Simulation summary

## CuAl2Se4O12 in P2_1/c
r2SCAN+U+rVV10 results
net magnetic moment: 0.00 μB per atom

## ThAuNaSe3 in Cmcm
r2SCAN+rVV10 results
electron density of states mass: 0.26 m_e
effective density of conduction states at 300 K: 3.3e+18 per cm³
distance to the next conduction band: 0.53 eV
hole mass: 0.87 m_e
hole density of states mass: 2.2 m_e
effective density of valence states at 300 K: 8.5e+19 per cm³